bismuth zinc zirconium oxide Bi₂ZnZrO₆ (Cmc2₁) | r2SCAN+rVV10 | average volume per atom 13 Å³ per atom
palladium selenide Pd₆Se (Pnma) | r2SCAN | average volume per atom 16 Å³ per atom
AgGa2ZrO6 (P2/c) | r2SCAN | average volume per atom 11 Å³ per atom
vanadium selenide VSe₅ (C2) | r2SCAN+rVV10 | average volume per atom 25 Å³ per atom